DFT results

orthorhombic BC₂P (Pmm2) by SevenNet-l3i5 (machine-learned potential) (remark: doubtful: it relaxed to a cell whose proportions differ from the given one's by over 8%) -> incompressibility 211 GPa
monoclinic WMo₃O₁₂ (Pm), (001) biaxial strain, ε∥ = +2.4%, ε⊥ = 0 by r²SCAN+rVV10 (remark: without LO-TO splitting) -> highest-frequency Γ mode without LO–TO splitting 1056 cm⁻¹
Cu3Al4 (C2/m) by PBEsol -> formation energy per atom -0.14 eV per atom
monoclinic Ge₂STe (Pm), +4.5% shear, axes [001] and [010] by WC -> frequency of the lowest Γ-point optical mode (negative values denote imaginary frequencies) 59.65 cm⁻¹
AlBNSb (P-6m2) by rVV10 (remark: doubtful: it relaxed to a cell whose proportions differ from the given one's by over 8%; without LO-TO splitting) -> highest-frequency Γ mode without LO–TO splitting 914 cm⁻¹
tetragonal Ca₄ZnO₅ (I4/mmm) by rigid-ion Morse (force field) -> cell volume per atom 12.9 Å3/atom
Ni2GeSi (Pmn21), +1% biaxial strain in the (001) plane by PBEsol (remark: doubtful) -> strain energy 2.165 meV per atom
CuAu-I-type MnNi, at 9 GPa by PBE (remark: doubtful: the run may have ended in a false, metastable or unconverged electronic or spin state) -> lattice parameter along the a axis 2.488 angstrom, unit cell dimension c 3.567 angstrom, volumetric mass density 8.543 g/cm3, average nearest-neighbor distance 2.488 angstrom, minimum first-shell coordination distance d_min of Mn 2.488 angstrom, maximum first-shell bond length around manganese 2.505 angstrom; vs expt.: MnNi (L1_0, P4/mmm) at ambient pressure: a = 2.6, c = 3.55 Å (small primitive tetragonal cell)
InAl2Sb3 (P3m1) by LDA -> formation energy per atom 0.19 eV per atom
trigonal Ce₂TiO₆ (P3̄m1) by PBEsol -> frequency of the lowest Γ-point optical mode (negative values denote imaginary frequencies) -253.7 cm⁻¹
InSi2NbO8 (I-4m2) by vdW-DF-C09 -> formation energy per atom -2.60 eV per atom
In6AlP5As2 (R3m), +3% biaxial strain in the (0001) plane, other dimensions held by PBEsol (remark: doubtful: the gap is so narrow that the bands may be crossed or inverted) -> computed electronic band gap 0.12 eV
AuSbS2 (C2/m), at 4 GPa by LDA (remark: doubtful) -> mean carrier speed at the Fermi energy 8.276 10⁵ m/s
Ba2TiSnO6 (P4/mmm), -2% biaxial strain in the (110) plane by GLLB-SC -> computed electronic band gap 4.04 eV
orthorhombic Sn₂GeSiO₈ (Pmmm), uniaxial strain ∥ [100]: -0.8% by vdW-DF-C09 -> computed direct band gap 0.732 eV
trigonal Sn₂PtS₅Se (P3m1), uniaxial strain ∥ [0001]: +0.5% by LDA (remark: doubtful) -> direction-averaged hole mass mh (harmonic mean) 1.178 mₑ
rock-salt VC (Fm-3m) by AM05 -> formation energy per atom -0.53 eV per atom; vs expt.: formation enthalpy = -24.1 kcal/mol (cubic face-centered)
hexagonal CaCuP (P6₃/mmc), lattice fixed to that of SrCuP by rev-vdW-DF2 -> density of states within about 0.2 eV of the Fermi energy 0.125 states/eV per atom
trigonal MgZn₃O₄ (P3m1), +1.6% isotropic strain within the (0001) plane by WC -> conduction-band effective mass 0.19 mₑ
tetragonal In₂PAs (P4̄m2) by GFN1-xTB (tight binding) -> cell volume per atom 27.2 Å3/atom
hexagonal Au₂AgInSn (P6̄m2) by MACE-MPA-0 (machine-learned potential) (remark: without LO-TO splitting) -> highest-frequency Γ mode without LO–TO splitting 135 cm⁻¹
NbSSe (P3m1), +1.6% biaxial strain in the (0001) plane by PBE+D3(BJ) -> perpendicular strain ε⊥ along the (0001) normal -0.606 %
monoclinic KLaZrTiO₆ (P2/m), at 6 GPa by PBE -> lattice parameter along the a axis 5.541 angstrom, lattice parameter b 4.033 angstrom, unit cell dimension c 5.732 angstrom, volumetric mass density 5.355 g/cm3, average nearest-neighbor distance 2.108 angstrom, minimum first-shell coordination distance d_min of Zr 2.017 angstrom
Eu2Pd3P5 (Ibam) by PBE+U -> maximum local spin moment 6.700 Bohr magnetons